First-principles data

Crystal  Symmetry  System  Theory  Surface energy [J m⁻²]
Ba2AlNbO6  Fm-3m  (211) surface  DFT-r2SCAN  1.19